HSE06+BSE predicts that Ta2O5 (C2/m) (-1% biaxial strain in the (100) plane) has an exciton binding energy (lowest direct state) of 0.735 eV, an E_opt (first bright exciton) of 3.626 eV and a n_BSE(589 nm) of 2.170. Experiment gives unstrained Ta2O5 (phase not stated) a refractive index of 2.28 (at 400 nm).
r²SCAN+SOC gives V4C2AsSe (P-6m2) (on the lattice of Ti4C2AsSe) a mean density of states in a window of roughly ±0.2 eV centred on E_F of 0.787 states/eV per atom.
GGA-PBEsol gives tetragonal Sr5SSe4 (I4/mmm) (external pressure of 2 GPa) a theoretical minimum direct energy gap of 2.006 eV.
r²SCAN+D3(BJ) predicts that monoclinic NbWO4 (Pm) (remark: doubtful: the cell and its end members may not have kept one structure) has a mixing energy relative to NbO2 and WO2 in the R3m structure of -1.296 meV per atom.